First-principles data

Q: What does DFT (r2SCAN) give for CdGa<sub>2</sub>SnP<sub>4</sub> (cadmium gallium tin phosphide) (I-4)?
A: The heat of formation is -0.33 eV per atom.

Q: What does r2SCAN+rVV10 give for Mn3 Se5 Si1 (C222)?
A: The heat of formation is -0.76 eV per atom.